DFT results

With r2SCAN, we obtain for RhAl (CsCl prototype), Σ5 (310)[001] symmetric tilt GB, Co on Al site (solute at the most compressed Al site of the GB, 1 atom per 0.84 nm²) (remark: not checked against measurements) an impurity segregation energy with respect to a substitutional lattice site in bulk RhAl (negative if bound) of 0.40 eV.